First-principles data

According to r2SCAN, BaZnP2O7 in P-1, triclinic has an average on-site IFC (Ba) of 92 N/m, an average on-site IFC (Zn) of 160 N/m, an average on-site IFC (P) of 1018 N/m and an average on-site IFC (O) of 351 N/m. At the r2SCAN level, K3B6O10Br in R3m (remark: signs depend on the cell's orientation) shows a piezoelectric modulus e15 of -0.08 C/m2, a piezoelectric modulus e22 of 0.03 C/m2, a piezoelectric modulus e31 of -0.08 C/m2 and a piezoelectric modulus e33 of 0.26 C/m2.